The reaction SiHCl3(g) → SiHCl2* + Cl* (dissociative adsorption) at two bonded surface atoms (bare Ge and bare Ge) on otherwise H-passivated Si(110) surface (1.25 nm² cell) was studied in transition-state theory on HSE06-D3(BJ)//r²SCAN+rVV10 (remark: r2SCAN+rVV10 missed its lab check on barriers), where its log10 of the rate of crossing the barrier in s⁻¹ (from the gas at 1 Torr, per free site, 400 °C) equals 0.9, its log10 of the rate of crossing the barrier in s⁻¹ (from the gas at 1 Torr, per free site, 600 °C) equals 0.9, its log10 of the rate of crossing the barrier in s⁻¹ (from the gas at 1 Torr, per free site, 800 °C) equals 1.0, its log10 of the rate of crossing the barrier in s⁻¹ (from the gas at 1 Torr, per free site, 1000 °C) equals 1.1, its log10 of the rate constant of crossing the barrier in s⁻¹ (from the adsorbed state, 400 °C) equals 8.4 and its log10 of the rate constant of crossing the barrier in s⁻¹ (from the adsorbed state, 600 °C) equals 9.1.